First-principles data

At the PBEsol on r2SCAN geometries level, an interstitial tungsten atom in Ti2N (dititanium nitride) [P4_2/mnm, no. 136] (remark: not checked against measurements; it pushes an atom of Ti off its site) shows a solution energy (against bulk W) of 6.04 eV. According to DD-PBE0 on r2SCAN geometries, interstitial Sr in amorphous Si3N4 (for q = 0, averaged over cells with only the lowest-energy site of each counted) (remark: not checked against measurements; a learned potential made the glass; the guest binds to a flaw of the glass in some cells) has a solution energy (against a free Sr atom) of -3.22 eV.